Computed values

1. Ba3Al2N4(001) surface (space group Pnna, no. 52), terminated by 3 Ba, with 2 N beneath: DFT-r2SCAN (remark: The ionisation energy lies outside the usual range, so it may be wrong) unoccupied surface-state position below the conduction band edge 1.50 eV, mean tensile surface stress (τ_11 + τ_22)/2 1.5 N/m
2. CsLuCdTe3(021) surface (space group Cmcm, no. 63), terminated by a half layer of Lu, with Te beneath: r2SCAN+rVV10 unoccupied surface-state position below the conduction band edge 0.18 eV, mean tensile surface stress (τ_11 + τ_22)/2 0.0 N/m
3. Sr4PtO6(01-12) surface (space group R-3c, no. 167), terminated by a half layer of Sr, with O beneath: DFT-r2SCAN unoccupied surface-state position below the conduction band edge 1.56 eV, mean tensile surface stress (τ_11 + τ_22)/2 1.3 N/m
4. Ba3Lu4O9(0001) surface (space group R32, no. 155), Lu-terminated, with 3 O beneath: DFT-r2SCAN unoccupied surface-state position below the conduction band edge 2.49 eV, mean tensile surface stress (τ_11 + τ_22)/2 -2.2 N/m
5. Ruddlesden-Popper Ba3Zr2S7(001) surface (space group I4/mmm, no. 139), S-terminated, with Ba beneath: r2SCAN+rVV10 unoccupied surface-state position below the conduction band edge 0.16 eV, mean tensile surface stress (τ_11 + τ_22)/2 0.5 N/m
6. Mg3ZnO4(111) surface (space group P4/mmm, no. 123), terminated by a half layer of ZnO, with MgO beneath: DFT-r2SCAN unoccupied surface-state position below the conduction band edge 1.02 eV, mean tensile surface stress (τ_11 + τ_22)/2 2.7 N/m
7. chalcopyrite CuBSe2 (space group I-42d), (110) surface, ending in Se over CuB: DFT-r2SCAN unoccupied surface-state position below the conduction band edge 0.63 eV, mean tensile surface stress (τ_11 + τ_22)/2 1.6 N/m